First-principles data

monoclinic MgV₂Cl₆ [C2/m], two-dimensional (2D) nanosheet, 1 layer / DFT-r2SCAN (remark: not the ground state; doubtful) / directionally averaged hole effective mass (harmonic mean) 4.196 m0
trigonal TiSn₂S₆ [P-31m], two-dimensional (2D) nanosheet, 1 layer / rev-vdW-DF2 / ionization energy 6.86 eV
Ru2NiAl2 [I4mm] / PET-OMat-S (machine-learned potential) / volume 13.1 Å³ per atom
trigonal TiWP₂ [P-3m1], neutral Ti-on-W antisite defect (TiW), 36-atom cell, from the pure elements / DFT-HSE06 (remark: doubtful: it includes the strain energy of another functional's geometry) / formation energy E_f -1.62 eV
ScTi2Ru3 [P4/mmm], Au substituting for Ru (next to 6 Ru and 8 Ti), 1 in 12 / DFT-HSE06 (remark: doubtful) / substitution energy E_sub 1.02 eV
cubic KTaO₃ [Pm-3m], K-site Cs (CsK), 25% Cs / DFT-HSE06 / computed largest spacing between adjacent energy levels near the Fermi level 3.417 eV / computed gap between the highest occupied and lowest unoccupied levels 3.417 eV; vs experimental value: undoped KTaO3 (Pm-3m): band gap 3.42 eV
RuRh8, (100) film, about 8 Å thick ({110} on the underlying cubic axes), with Ni for the outermost Rh / DFT-HSE06 / spin polarization P close to the Fermi level -22.78 % / maximum local spin moment 1.628 Bohr magnetons
tetragonal Ti₅Si₄ [P4₁2₁2], Ti-site Hf (HfTi) (14-fold site), 1 in 20 / AM05 (remark: doubtful: it includes the strain energy of another functional's geometry) / substitution energy E_sub 0.47 eV
cubic VRh₇ [Fm-3m], neutral vacancy on the Rh sublattice (v(Rh)) (next to 10 Rh and 2 V), 32-atom cell / r²SCAN+SOC / electronic DOS in a window of about ±0.4 eV centered on the Fermi energy 1.097 states/eV per atom
TaW6Mo [P4/mmm], neutral W-on-Mo antisite, 32-atom cell / DFT-r2SCAN / electronic DOS in a window of about ±0.4 eV centered on the Fermi energy 0.378 states/eV per atom
monoclinic Au₅Zn₂ [C2/c] / DFT-PBEsol / Debye temperature from elastic constants 150.8 K
orthorhombic Hf₆In₅Sb [Cmmm], In-site Tl (TlIn) (site 2 of 3), 1 in 15 / DFT-HSE06 / electronic DOS in a window of about ±0.4 eV centered on the Fermi energy 0.462 states/eV per atom
orthorhombic TaNb₂Ge₆ [C222], Ta-site Sn (SnTa), 1 in 4 / DFT-r2SCAN / cell parameter a 4.974 Å / unit cell dimension b 8.708 Å / length of lattice vector c 6.856 Å / ⟨d⟩ from the doped site to its 10 NNs 2.932 Å / relative change in mean atomic volume 2.359 %
tetragonal Zn₅S₄Se [I-4m2], (100) surface plane, 5.7 Å film / PBEsol+D3(BJ) (remark: doubtful: it includes the strain energy of another functional's geometry) / γ_surf 0.88 J/m2
tetragonal WMo₄Si₃ [I4/mcm], (101) surface plane, 10.9 Å film / DFT-r2SCAN / γ_surf 2.43 J/m2
orthorhombic CdHg₄SSe₄ [Imm2], neutral vacancy on the Se sublattice (VSe) (site 3 of 4), 30-atom cell / DFT-HSE06 / computed largest spacing between adjacent energy levels near the Fermi level 1.174 eV / computed gap between the highest occupied and lowest unoccupied levels 1.174 eV
tetragonal Li₂AlGaTe₄ [I-4] / DFT (LDA) / directionally averaged hole effective mass (harmonic mean) 0.368 m0
MoSCl3 [P-1] / PBEsol+DMFT / maximum PM-phase persistent d-shell moment 1.004 Bohr magnetons / maximum instantaneous local moment of a d shell 1.815 Bohr magnetons
LiCrSe2 [R-3m] / DFT-r2SCAN / net magnetic moment μ 0.75 μB/atom
monoclinic Pd₂AsTe [P2₁/c], (010) surface plane, 16.1 Å film / DFT-r2SCAN / γ_surf 0.69 J/m2
monoclinic Ge₂Si₃ [C2/c], (001) surface plane, 6.2 Å film, hydrogen-capped / DFT-HSE06 / computed energy band gap 2.73 eV
tetragonal Mg₃ZrIr₄ [P4/mmm], Ir-site Ru (RuIr), 1 in 16 / DFT-PBEsol / substitution energy E_sub 1.08 eV
orthorhombic WMoRh₂ [Pmm2], neutral vacancy on the W sublattice (VW), 32-atom cell, from the pure elements / PET-OMAD-S (machine-learned potential) / formation energy E_f 2.51 eV
Ag9Cu [P4/mmm], (101) surface, 8.5 Å film / DFT-HSE06 / electronic DOS in a window of about ±0.2 eV centered on the Fermi energy 0.249 states/eV per atom